Computed values

Compound; Space group; Method; Bulk modulus K [GPa]
fergusonite YTaO4; C2/c; MACE-MPA-0+D3(BJ) (machine-learned potential); 158
Ba2LiAg3Ge4; P-4m2; PET-OMat-S (machine-learned potential); 50
Mg5Pd4Ni; P4/mmm; DFT (PBEsol); 104
LaY5As6; C2/m; PET-OMAD-S (machine-learned potential); 71
ordered InSb0.75P0.25; P-43m; DFT (PBEsol); 47
CdZn3STe3; Amm2; MACE-MPA-0 (machine-learned potential); 47
Rb3TeF; Pm-3m; hybrid DFT (HSE06); 19
CoPtNi2Al4; P4mm; DFT (PBEsol); 183